When Ni2Al3 (P-3m1) is measured, the formation enthalpy is -282.4 kJ/mol (hexagonal, 298 K). When Ni$_{2}$Al$_{3}$ [P$\bar{3}$m1] is calculated with r2SCAN meta-GGA, the ΔH$_{f}$ is -0.65 eV per atom. When gaseous Li(iPr-fmd) (iPr-fmd: N,N'-diisopropylformamidinato) is calculated with PBE0-D3(BJ), the central-atom-to-ligand Li-N distance is 1.886 Å, the IAO atomic charge at the Li centre is 0.82 e and the q$_{Bader}$(Li), central atom is 0.91 e. We ran r2SCAN + Boltzmann transport with a constant mean free path on BaRu$_{2}$Ge$_{2}$ [Fddd] (r²SCAN geometry, a < b < c setting) (remark: this method missed its lab check; the mean Hall coefficient's sign depends on the scattering that is assumed; the bands' parts of the mean Hall coefficient nearly cancel, so unequal scattering could change even its sign; so anisotropic that a polycrystal's value can lie far from the mean) and found that its ordinary Hall effect (OHE) coefficient in a weak a-axis magnetic field at 295 K (negative for electrons) is 41.5 ×10⁻¹⁰ m³/C, its ordinary low-field Hall coefficient R$_{H}$ for B ∥ b at 295 K (negative for electrons) is -3.85 ×10⁻¹⁰ m³/C, its ordinary Hall coefficient R$_{0}$ in the low-field limit (T = 295 K, H ∥ c, negative for electrons) is -9.01 ×10⁻¹⁰ m³/C and its direction-averaged ordinary low-field Hall coefficient R$_{H}$ at 295 K (negative for electrons) is 9.56 ×10⁻¹⁰ m³/C. When the gas-phase dissociation Se(iPr)Cl⁺ → SeCl + iPr⁺ is calculated with ωB97M-V//ωB97X-D3(BJ) (remark: not checked against measurements), the dissociation energy at 0 K is 1.26 eV. When H2S adsorbed on fluorinated bixbyite In2O3(111), with 3.4 bridging F per nm² (coverage 0.56 per nm², intact) is calculated with ωB97M-V//r2SCAN+rVV10 (remark: not checked against measurements; at best metastable, as a reacted form is lower in r2SCAN+rVV10), the E$_{ads}$ (negative for stable adsorption) is -0.79 eV. We ran r2SCAN+rVV10 on hexagonal wurtzite AlN containing indium on 16.7% of cation sites, arranged as whole columns along [0001] (fully relaxed Al$_{40}$In$_{8}$N$_{48}$ supercell) (remark: this method missed its lab check) and found that its electromechanical coupling factor kt² is 6.2 %. When the etch step *Al + *OH + HF(g) + NH3(g) → *Al-F + H2O(g) + NH3(g) (HF turning OH into H2O, with NH3 as the proton's relay) on amorphous Al2O3 with 7.2 OH per nm² (1.11 nm² cell) is calculated with ωB97M-V//r2SCAN+rVV10 (remark: not checked against measurements; one patch of a glass that a learned potential made; other bonds change too; the surface is metastable, as it has a lower form), the ΔE (separated reactants → separated products, best site) is -0.70 eV. We ran scalar-relativistic LDA on an isolated neutral N–Xe atom pair (lowest state found, E(AB) − E(A) − E(B)) (remark: not checked against measurements) and found that its interatomic potential at 1.1 Å is 44.32 eV, its interatomic potential at 1.2 Å is 27.17 eV, its interatomic potential at 1.3 Å is 16.49 eV, its interatomic potential at 1.4 Å is 9.940 eV, its interatomic potential at 1.5 Å is 5.980 eV and its interatomic potential at 1.6 Å is 3.630 eV. We ran PBE0-D3(BJ)//ωB97X-D3(BJ) on the gas-phase dissociative ionization e⁻ + InMe2(OH2) → InMe2 + H2O⁺ + 2 e⁻ (remark: not checked against measurements) and found that its minimum energy thermochemically required for the reaction at 0 K is 12.67 eV. We ran RPBE on Ta6 cluster adsorbed on the bare TiN(111) surface with Ti termination (most stable structure located, not reacted with the substrate) (remark: the same calculation in r2SCAN+rVV10 missed its lab check; a larger cell may hold a lower, longer shape; the slab's magnetism may be an artefact) and found that its energy per atom relative to the bulk metal is 0.81 eV, its E$_{b}$/n relative to isolated gas-phase atoms (positive = bound) is 6.66 eV, its energy required to break up into separate 4- and 2-atom clusters on the surface is 1.57 eV and its energy required to break up into separate 3- and 3-atom clusters on the surface is 1.63 eV. When aqueous-phase water attack on the phosphosilicate glass (PSG) model cluster SiF$_{3}$-OPO(OH)$_{2}$ with rupture of the Si–O bond (associative reaction in pure water with 3 more waters included explicitly) is calculated with LC-ωPBE-D3(BJ)/SMD//B3LYP-D4 (remark: this method missed its lab check), the relative Gibbs energy of the pre-reactive complex (25 °C, separated reactants as zero) is -14.6 kJ mol⁻¹, the first transition-state free energy referenced to the reactants at infinite separation (silicon–oxygen bond formation, 25 °C) is -3.1 kJ mol⁻¹, the Gibbs free energy at 25 °C of adduct intermediate Int1 referenced to the infinitely separated reactants is -31.1 kJ mol⁻¹, the G(TS2) − G(separated reactants) for H transfer at 25 °C is -25.0 kJ mol⁻¹, the Gibbs free energy of the second intermediate (adduct) relative to the separated reactants at 25 °C is -43.3 kJ mol⁻¹ and the TS3 free energy vs. free reactants (Si-O bond rupture, 25 °C) is -19.1 kJ mol⁻¹. When the reaction Si-C + HF → Si-F + H-C of one molecule with one Si-C bond in hydrogenated amorphous silicon carbon nitride (SiCN:H) with 39 at.% H (model composition Si$_{36}$N$_{22}$C$_{28}$H$_{54}$) (one 1.87 Å bond, chosen for its low-lying saddle point, between the attacked Si (bonded to 4 C) and the leaving C (bonded to 1 H and 3 Si, at 85°, 104° and 123° to the bond)) is calculated with transition-state theory on r2SCAN+rVV10 (remark: not checked against measurements; the glass is a bond-switching model; no tunnelling or back reaction), the pre-exponential factor including the ZPE term at 900 °C (log10 of the value in s⁻¹) is 13.1. We ran r2SCAN ΔSCF on r2SCAN+rVV10 geometries on a surface Ru atom (bonded to 6 Al and 4 Ru, and to C of the adsorbate; 0.1 Å above the adsorbate-free surface's top heavy atom; Ru-Al 2.53 to 2.67 Å, Ru-Ru 2.93 to 3.08 Å, Ru-adsorbate C 1.87 Å) beside reacted W(CO)6 (split into C4O4W (on Al and Ru) and 2 × CO (on Ru)) on bare RuAl(110) (coverage 1.00 per nm²) (remark: its lab check passed, but had no case like this; other products may be lower) and found that its ruthenium 3d5/2 core-electron binding energy shift (ΔCEBE) from the same level in the substrate is 0.59 eV, its initial-state contribution to the Ru 3d5/2 core-level shift relative to the substrate peak is 0.42 eV and its final-state component of the Ru 3d5/2 CLS (referenced to the substrate line) is 0.17 eV. When interstitial N (N$_{\mathrm{i}}$) diffusion in zincblende Si$_{0.5}$Ge$_{0.5}$ (an ordered alloy, path: the lowest for long-range travel, charge -1) is calculated with HSE06 hybrid DFT (remark: not checked against measurements), the E$_{m}$ is 1.19 eV, the pressure derivative of the migration barrier, dE_m/dP is -1.1 Å^3, the strain derivative of the migration barrier for biaxial strain in the (001) plane (tensile positive), minimum over orientations is -96 meV/%, the biaxial strain sensitivity of the activation energy for migration, (001) plane, tension positive, signed maximum over orientations is 215 meV/%, the minimum strain derivative of the migration barrier over orientations, uniaxial stress along [110] (tensile strain positive) is -46 meV/% and the maximum strain derivative of the migration barrier over orientations, uniaxial stress along [110] (tensile strain positive) is 180 meV/%. We ran rev-vdW-DF2//r2SCAN+rVV10 on the reaction [I]* + HfCl4 → Cl* + [I]HfCl3 at a full inhibitor layer of iodoethane (bound by EtI → C2H5* + I*; 2.7 per nm²) on clean copper (111) surface (cell footprint 1.48 nm²) (remark: not checked against measurements; from a constrained structure, not a true saddle; the products lie above the transition state; the top may be a constrained point on the way into the layer) and found that its E$_{TS}$ relative to the separated reactants is -0.20 eV. When Mg replacing Ge (MgGe) in α-quartz GeO$_{2}$ is calculated with r2SCAN with HSE06 band edges + a polaron self-interaction correction (remark: the host's gap may be too narrow; the carriers probably lie mostly on the host's atoms), the (-/2-) thermodynamic transition level above the valence band edge is 3.42 eV and the (-/2-) thermodynamic transition level below the conduction band edge is 2.07 eV. When a Br atom (bonded to Ga of the surface) of reacted HBr (split into Br (on Ga) and H (on As)) on bare GaAs(110) (coverage 0.74 per nm²) is calculated with HSE06 ΔSCF on r2SCAN+rVV10 geometries (remark: its lab check passed, but had no case like this; other products may be lower), the Br 3d5/2 core-electron binding energy (CEBE) from the adsorbate-free substrate's vacuum level on a scale anchored to one measured line is 72.98 eV. When Pca2_1 ZrO$_{2}$:(Y,Ga) with 6.25% Y and 6.25% Ga on the cation sublattice and 3.12% charge-compensating V_O on the O sublattice (no applied stress, one SQS realization with cell contents Zr$_{28}$Y$_{2}$Ga$_{2}$O$_{62}$) is calculated with DFT (PBEsol) (remark: not checked against measurements), the a-axis lattice parameter is 5.240 Å, the b lattice parameter is 5.073 Å and the c-axis lattice constant is 5.084 Å. When CHCCH* + O* → CHCC* + OH* on Mo(321) is calculated with RPBE//rev-vdW-DF2 (remark: not checked against measurements), the Δ$_{r}$E for separately adsorbed species is 0.12 eV. We ran ωB97M-V/C-PCM//B3LYP-D4 on the aqueous cleavage of the Si-O bond of SiF3-OSi(OH)3 (a cluster model of SiO2) by OH⁻ with N(CH3)4⁺ (3 further explicit waters, etchant at 1 mol/L, its parts already together, associative path) (remark: this method missed its lab check) and found that its Gibbs energy ΔG at 25 °C of the third intermediate (an adduct) referenced to infinitely separated reactants is -47.3 kJ mol⁻¹ and its G(product complex) − G(separated reactants) at 25 °C is -97.0 kJ mol⁻¹. When the aqueous equilibrium [NbO(OH)3(H2O)2] + C4H6O6 ⇌ [Nb(C4H4O6)(OH)3(H2O)] + 2 H2O (ligand, in any protonation state: L-tartrate) is calculated with ωB97M-V/SMD//B3LYP-D4 with 12 explicit outer waters (remark: not checked against measurements, and ωB97M-V/SMD's mean absolute error on binding constants is 1.8 log units), the decimal logarithm of the equilibrium constant K at 25 °C is 6.2 and the standard free energy of reaction (ΔG°_r, 25 °C) is -35.3 kJ mol⁻¹. We ran DFT (PBEsol) on a freestanding 0.8-nm-thick (111)-oriented thin film of Co [Fm$\bar{3}$m] (number of atomic layers N = 4) (remark: a lower magnetic state may have been missed) and found that its highest atom-resolved magnetic moment is 1.70 μ_B, its minimum local magnetic moment (negative if antiparallel to the largest) is 1.63 μ_B and its net total of the atom-resolved magnetic moments (4-atom cell) is 6.66 μ_B. When an O vacancy holding one H in amorphous In-Zn oxide (In:Zn = 5:1) (mean over sites) is calculated with HSE06 hybrid DFT (remark: a learned potential made the glass; not checked against measurements), the energy change per H on filling the vacancy from H$_{2}$ gas (negative if energy is released), charge state +2 when empty and +1 when filled, E$_{F}$ = E$_{C}$ is 0.01 eV and the energy change per H on filling the vacancy from H$_{2}$ gas (negative if energy is released), charge state 0 when empty and +1 when filled, E$_{F}$ = E$_{C}$ is -0.86 eV. When the reaction N-H* + MoCp2H2 → N-MoH(C5H5)2* + H2 (MoCp2H2 = bis(cyclopentadienyl)dihydridomolybdenum) on amorphous Si$_{3}$N$_{4}$ with 4.3 NH$_{2}$ and 4.3 NH per 100 Å² of surface (lateral cell area 1.16 nm², under 10 Pa of gas) is calculated with transition-state theory on ωB97M-V//r2SCAN+rVV10 (remark: r2SCAN+rVV10 missed its lab check on sticking probabilities; its edge-sharing tetrahedra may be unusually reactive; one patch of a glass that a learned potential made; the slab has a lower form; with estimated vibrations), the log10 of the forward rate constant from the adsorbed state (s⁻¹) at 250 °C is -15.8.